formula & space group & system & method & adsorption energy of intact H$_2$ (r²SCAN) [eV] \\
\hline
La3InC & Pm-3m & (100) surface & r²SCAN & -0.13 \\